First-principles data

| crystal | space group | system | theory | calculated Eg [eV] |
|---|---|---|---|---|
| GaBiSb2Se6 | #1 | (2+2) SL | PBEsol | 0.76 |
| NiCuAl | #156 | - | PW91 | 0.00 |
| TaNbCTe | #44 | - | PBEsol | 0.00 |
| ordered HgTe0.5Se0.5 | #156 | (1+1) SL | r2SCAN | 0.00 |